DFT results

Calculations on TlKTe (space group P6_3/mmc) with HSE yield a theoretical minimum direct band gap of 0.46 eV.